Formula  Symmetry  System  Theory  Remark  Result
atomic N on Ir(211)  -  -  rev-vdW-DF2  this method missed its lab check  formation energy ΔE<sub>f</sub> with respect to gaseous NH<sub>3</sub> and H<sub>2</sub> 0.20 eV
gas-phase reaction Zr(NiPr2)(OMe)3 → Zr(NHiPr)(OMe)3 + propene  -  -  transition-state theory on r2SCAN-D4//PBE0-D3(BJ)  not checked against measurements  log10 of the high-pressure-limit unimolecular rate constant k∞ in s⁻¹ at 200 °C -16.5; log10 of the high-pressure-limit unimolecular rate constant k∞ in s⁻¹ at 300 °C -11.4; log10 of the high-pressure-limit unimolecular rate constant k∞ in s⁻¹ at 400 °C -7.8
slab model of the monoclinic Hf<sub>0.5</sub>Zr<sub>0.5</sub>O<sub>2</sub> (-101) surface (P21/c, free-standing, 3 cation layers)  -  Hf and Zr in alternate planes, bare  r2SCAN+rVV10  not checked against measurements; the film left that phase as it relaxed, and what it became depends on the search  mean bond distance from surface O to its 2 nearest-neighbor cations 2.00 Å; mean Bader charge of 2-coordinate oxygen at the surface -1.27 e; mean bond distance from surface O to its 3 nearest-neighbor cations 2.11 Å; mean Bader charge of 3-coordinate oxygen at the surface -1.29 e
gas-phase dissociative electron attachment e⁻ + TiCp(NMe2) → TiCp⁻ + NMe2  -  -  B2GP-PLYP-D3(BJ)//ωB97X-D3(BJ)  not checked against measurements; a ground state's spin is unsure  thermodynamic energy threshold E<sub>thr</sub> at 0 K 3.26 eV
InGaZnO4  P2/m  Au on Ga's site, Ga and Zn ordered in rows, charge +1, spin 1/2, about Cs symmetry, nucleus: O with 1 Au at 1.98 Å and 3 In at 2.22 to 2.39 Å, 3.1 Å from the atom with the most spin  PBEsol on HSE06 geometries  -  isotropic hyperfine parameter a for ¹⁷O -1.61 MHz; b(¹⁷O) in A∥ = a + 2b -4.07 MHz; ¹⁷O NQCC -7.48 MHz; N↑ − N↓ in the atom's Voronoi cell 0.020 electrons
L12 TiPd<sub>3</sub>  -  r2SCAN structure  LAK + Boltzmann transport with a constant mean free path  not checked against measurements  transverse orbital magnetoresistance ratio averaged over three axes for field times mean free path of 100 T nm 0.66 %; transverse orbital magnetoresistance ratio averaged over three axes for field times mean free path of 1000 T nm 36 %; orbital magnetoresistance with field parallel to current (average of three axes, B times mean free path = 100 T nm) 0.11 %; orbital magnetoresistance with field parallel to current (average of three axes, B times mean free path = 1000 T nm) 0.55 %
planar-constrained hexagonal h-Ga<sub>0.75</sub>Sc<sub>0.25</sub>N with 8.33% of the cations replaced by B  -  stress-free, one quasi-random Ga32Sc12B4N48 cell  HSE06 on r2SCAN+rVV10 geometries  not checked against measurements  total energy difference with respect to the wurtzite phase 262.0 meV per formula unit
the reaction Ti(CH3NCH2)(N(CH3)2)* → Ti(N(CH3)2)* + CH3NCH2* on Al-terminated γ-TiAl(110)  -  -  harmonic transition-state theory on optB88-vdW//rev-vdW-DF2  the same calculation in rev-vdW-DF2 missed its lab check on barriers  base-10 logarithm of the forward reaction rate constant in s⁻¹ at 200 °C -4.9; base-10 logarithm of the forward reaction rate constant in s⁻¹ at 300 °C -1.8; base-10 logarithm of the forward reaction rate constant in s⁻¹ at 400 °C 0.4; log10 of the reverse reaction rate per site in s⁻¹ at unit coverages and 300 °C 8.5